Simulation summary

GaAlSb2 (P3m1, no. 156) by PBEsol → crystallographic density D_x 4.912 g/cm³, mean nearest-neighbour distance 2.650 Å, lattice parameter along the a axis 4.321 Å, c-axis lattice parameter 7.113 Å, Sb-site bond length averaged over the 4 nearest neighbours 2.653 Å